Calculated properties

We ran DFT (PBE) on In$_{4}$GaSb$_{3}$As$_{2}$ [Cm] (remark: doubtful: it includes the strain energy of another functional's geometry) and found that its E$_{mix}$ (ref. In$_{4}$GaSb$_{5}$ and In$_{4}$GaAs$_{5}$, both Imm2) is 10.16 meV per atom.
We ran DFT (PBEsol) on In$_{4}$GaSbAs$_{4}$ [Imm2] and found that its E$_{mix}$ (ref. In$_{4}$GaSb$_{5}$ and In$_{4}$GaAs$_{5}$, both Imm2) is 1.612 meV per atom.